DFT results

Task: estimate the PBE result for tetragonal PbZnPdRu (P4mm) (+0.8% biaxial strain in the (001) plane).
Answer: volume per atom 17.3 Å^3/atom